First-principles data

vacancy on the Si site near the SiO2-on-4H-SiC(11-20) interface, 4H-SiC side of interface 1, depth 2.3 Å, site with 4 C neighbors | r2SCAN meta-GGA (remark: one site in one model; the defect moves or rebonds away from this site; its rebonding leaves an atom further out short of a bond; a broken-symmetry spin state; the same calculation in HSE06 missed its lab check) | Fermi level above the 4H-SiC VBM at which charge states +1 and 0 have equal formation energy 1.49 eV